Computed values

AlCuTi2 [P21/m] by GGA-PBEsol → density of electronic states g(E) within roughly 0.2 eV on either side of the Fermi level 0.747 states/eV per atom
Ca2O3Sc [Immm], (001) surface, 19.7 Å film by HSE → density of electronic states g(E) within roughly 0.2 eV on either side of the Fermi level 0.243 states/eV per atom
Rh2ScZr [Fm-3m] by rev-vdW-DF2 → density of electronic states g(E) within roughly 0.2 eV on either side of the Fermi level 0.796 states/eV per atom, avg. Fermi velocity vF 4.133 10⁵ m/s
MoPdV2 [P4/mmm], (110) surface, 10.8 Å film by DFT-LDA → density of electronic states g(E) within roughly 0.2 eV on either side of the Fermi level 1.096 states/eV per atom
Mo8Nb3W [Immm], (001) surface, 9.5 Å film by HSE → density of electronic states g(E) within roughly 0.2 eV on either side of the Fermi level 0.566 states/eV per atom
ZrCoGe [Pnma], (001) surface, 7.1 Å film by GGA-PBEsol → density of electronic states g(E) within roughly 0.2 eV on either side of the Fermi level 1.020 states/eV per atom
CoAlGe [P4/nmm] by GGA-PBEsol → density of electronic states g(E) within roughly 0.2 eV on either side of the Fermi level 0.459 states/eV per atom, spin polarization near EF 25.94 %, arithmetic mean of the Voigt and Reuss shear moduli 71.16 GPa, isotropic Young's modulus in the Voigt–Reuss–Hill (VRH) scheme 181.6 GPa, elastic constant C11 220.5 GPa, elastic constant C12 66.21 GPa
alpha-FeSi2, (001) surface, 5.1 Å film by optB88-vdW → density of electronic states g(E) within roughly 0.2 eV on either side of the Fermi level 0.481 states/eV per atom
Ag3Ni3Sn2 [R-3m], (11-20) surface, 10.9 Å film by GGA-PBEsol → density of electronic states g(E) within roughly 0.2 eV on either side of the Fermi level 0.546 states/eV per atom
Al3FeLa3Si2 [P-62m], (10-10) surface, 12.2 Å film by r²SCAN+rVV10 → density of electronic states g(E) within roughly 0.2 eV on either side of the Fermi level 0.320 states/eV per atom
Cu4MnSc5 [P4/mmm] by r²SCAN → density of electronic states g(E) within roughly 0.2 eV on either side of the Fermi level 0.813 states/eV per atom, spin polarization near EF -17.51 %, maximum atom-resolved spin moment 3.754 μB
Pt2Ti [Immm] by DFT-LDA → density of electronic states g(E) within roughly 0.2 eV on either side of the Fermi level 0.648 states/eV per atom, avg. Fermi velocity vF 4.159 10⁵ m/s
Ga2InNi2 [P-3m1], (10-10) surface, 11.0 Å film by mBEEF → density of electronic states g(E) within roughly 0.2 eV on either side of the Fermi level 0.441 states/eV per atom
BaGe2Mn2 [I4/mmm], (101) surface, 7.7 Å film by HSE → density of electronic states g(E) within roughly 0.2 eV on either side of the Fermi level 0.321 states/eV per atom, spin polarization near EF 37.57 %, maximum atom-resolved spin moment 3.627 μB
Ge2HfNi [P4/nmm] by HISS+SOC → density of electronic states g(E) within roughly 0.2 eV on either side of the Fermi level 0.356 states/eV per atom
Al3IrLa, (100) thin film, about 9 Å thick, with In for the outermost Al by GGA-PBEsol (remark: doubtful) → density of electronic states g(E) within roughly 0.2 eV on either side of the Fermi level 0.721 states/eV per atom
Pd2Te, (001) thin film, about 12 Å thick, with Pt for the outermost Pd by HSE → density of electronic states g(E) within roughly 0.2 eV on either side of the Fermi level 0.384 states/eV per atom
TiPd2 [I4/mmm], (001) surface, 12.9 Å film by HSE → density of electronic states g(E) within roughly 0.2 eV on either side of the Fermi level 0.629 states/eV per atom
InLi2SbSe4 [I-4m2], (100) surface, 13.9 Å film by GGA-PBEsol → density of electronic states g(E) within roughly 0.2 eV on either side of the Fermi level 0.079 states/eV per atom
Ti3C2O [C2/m], (010) surface, 4.5 Å film by r²SCAN → density of electronic states g(E) within roughly 0.2 eV on either side of the Fermi level 0.307 states/eV per atom
Zr2Ru3PdSi3 [Amm2], (010) surface, 21.7 Å film by r²SCAN → density of electronic states g(E) within roughly 0.2 eV on either side of the Fermi level 0.531 states/eV per atom
B1 NpTe by DFT-LDA → density of electronic states g(E) within roughly 0.2 eV on either side of the Fermi level 4.513 states/eV per atom, avg. Fermi velocity vF 0.768 10⁵ m/s, spin polarization near EF 89.10 %, maximum atom-resolved spin moment 3.812 μB
Ag2Au3Pt2 [C2/m], (001) surface, 17.0 Å film by r²SCAN+SOC → density of electronic states g(E) within roughly 0.2 eV on either side of the Fermi level 0.411 states/eV per atom
Zr3NO [R-3], (0001) surface, 10.4 Å film by GGA-PBEsol → density of electronic states g(E) within roughly 0.2 eV on either side of the Fermi level 0.639 states/eV per atom